formula	symmetry	case	method	remark	result
AlAsGaSb	R3m	sheared by +4.5% between the [11-20] and [0001] axes	PBEsol	-	lowest ω_opt(Γ) (< 0 if imaginary) 37.42 cm⁻¹
Au3W2Zn	P4/mmm	-	PET-OMat-S (machine-learned potential)	-	lowest ω_opt(Γ) (< 0 if imaginary) 45.11 cm⁻¹
Al3BN2P2	Cm	using the Al3BN2As2 cell parameters	r2SCAN	-	lowest ω_opt(Γ) (< 0 if imaginary) 168.8 cm⁻¹
Mg2SeTe	P3m1	-	PBEsol	-	lowest ω_opt(Γ) (< 0 if imaginary) 45.34 cm⁻¹; Tr(κ_L)/3 at 300 K 7.984 W/(m K); κ_L perpendicular to c at 300 K 8.480 W/(m K); lattice thermal conductivity parallel to c (300 K) 6.992 W/(m K); mean phonon thermal conductivity κ_ph at 300 K, excluding phonon-isotope scattering 8.315 W/(m K)
AgAlIrNb	F-43m	-	HISS	-	lowest ω_opt(Γ) (< 0 if imaginary) 101.5 cm⁻¹
ZrTi2Ni3Si3	P3m1	on the lattice of ZrTi2Pt3Si3	PET-OMat-S (machine-learned potential)	-	lowest ω_opt(Γ) (< 0 if imaginary) 97.28 cm⁻¹
H2Lu2SSe	P-3m1	-	r2SCAN	-	lowest ω_opt(Γ) (< 0 if imaginary) 89.73 cm⁻¹; mean high-frequency relative permittivity 7.648; long-wavelength refractive index n_∞ averaged over polarisation directions 2.765; signed birefringence (n_ε − n_ω) -0.045
Br2OOs	Immm	-	rVV10	-	lowest ω_opt(Γ) (< 0 if imaginary) 82.49 cm⁻¹
BrO6PdRb	P312	-	SevenNet-0+D3(BJ) (machine-learned potential)	-	lowest ω_opt(Γ) (< 0 if imaginary) 70.13 cm⁻¹
Ge3InZn	Cm	-	PBEsol	-	lowest ω_opt(Γ) (< 0 if imaginary) 39.04 cm⁻¹
Al2S3	I41md	-	r2SCAN	-	lowest ω_opt(Γ) (< 0 if imaginary) 92.65 cm⁻¹; lattice thermal conductivity parallel to c (300 K) 7.649 W/(m K)
BeLi2SiTe4	I-4	-	r2SCAN	-	lowest ω_opt(Γ) (< 0 if imaginary) 55.30 cm⁻¹; Tr(κ_L)/3 at 300 K 6.616 W/(m K); κ_L perpendicular to c at 300 K 6.080 W/(m K); lattice thermal conductivity parallel to c (300 K) 7.689 W/(m K); mean phonon thermal conductivity κ_ph at 300 K, excluding phonon-isotope scattering 6.856 W/(m K)
BiLaNi	F-43m	sheared by +3.6% between the [001] and [110] axes	LDA	-	lowest ω_opt(Γ) (< 0 if imaginary) 111.8 cm⁻¹
In2SSc2	R-3m	-	PET-MAD-S 1.6 (machine-learned potential)	-	lowest ω_opt(Γ) (< 0 if imaginary) 46.35 cm⁻¹
BaO6PRh	P312	-	HSE06	-	lowest ω_opt(Γ) (< 0 if imaginary) 92.27 cm⁻¹
Ag3F7Ti	R3m	-	PET-MAD-S 1.6 (machine-learned potential)	-	lowest ω_opt(Γ) (< 0 if imaginary) 63.04 cm⁻¹
As2Cr	Pnnm	-	r2SCAN	not the ground state; doubtful: it relaxed to a cell whose proportions differ from the given one's by over 8%	lowest ω_opt(Γ) (< 0 if imaginary) 93.00 cm⁻¹
AlBiClS4Sb	Cm	-	rVV10	-	lowest ω_opt(Γ) (< 0 if imaginary) 47.71 cm⁻¹
Mo3S6Te2Ti	P3m1	(0001) biaxial strain, ε = +1.5%	rVV10	-	lowest ω_opt(Γ) (< 0 if imaginary) 15.31 cm⁻¹
Cu3Ir	Pmmm	-	PET-OMAD-S (machine-learned potential)	-	lowest ω_opt(Γ) (< 0 if imaginary) 95.90 cm⁻¹
Hf2S	P63/mmc	(0001) biaxial strain, ε = +1.5%	MACE-MPA-0 (machine-learned potential)	-	lowest ω_opt(Γ) (< 0 if imaginary) 63.63 cm⁻¹
Mo2SSe2Te	Pm	-	rVV10	-	lowest ω_opt(Γ) (< 0 if imaginary) 99.00 cm⁻¹
As4AuIn3	I-42m	-	PBEsol	-	lowest ω_opt(Γ) (< 0 if imaginary) 42.06 cm⁻¹
Ga5Rh4Ru	P4/mmm	-	r2SCAN	doubtful	lowest ω_opt(Γ) (< 0 if imaginary) 55.36 cm⁻¹
LuN2OTa	Pmc21	-	PET-OMat-S (machine-learned potential)	-	lowest ω_opt(Γ) (< 0 if imaginary) 70.29 cm⁻¹
Cd4MgS3Te2	I-4m2	-	r2SCAN	-	lowest ω_opt(Γ) (< 0 if imaginary) 34.17 cm⁻¹; Tr(κ_L)/3 at 300 K 5.298 W/(m K); κ_L perpendicular to c at 300 K 6.127 W/(m K); mean phonon thermal conductivity κ_ph at 300 K, excluding phonon-isotope scattering 5.442 W/(m K)
PtGe2	Fm-3m	on the lattice of PtSn2	r2SCAN	-	lowest ω_opt(Γ) (< 0 if imaginary) 70.92 cm⁻¹
GeHfO4	Cmmm	-	r2SCAN	-	lowest ω_opt(Γ) (< 0 if imaginary) 140.7 cm⁻¹
MgHgS2	R3m	-	r2SCAN	-	lowest ω_opt(Γ) (< 0 if imaginary) 45.01 cm⁻¹; κ_L perpendicular to c at 300 K 4.239 W/(m K)
Mo4Nb3Ta	Pmm2	-	PET-OMAD-S (machine-learned potential)	-	lowest ω_opt(Γ) (< 0 if imaginary) 106.1 cm⁻¹
Nb2Ru	I4/mcm	-	LDA	-	lowest ω_opt(Γ) (< 0 if imaginary) 83.42 cm⁻¹
PdSr2Zn	R3m	-	HSE06	-	lowest ω_opt(Γ) (< 0 if imaginary) 69.35 cm⁻¹